With PBEsol against the same mixture, we obtain for KO3 (I4/mcm) (compare: mixture) an energy in PBEsol above the mixture of its competing phases of -7 meV per atom.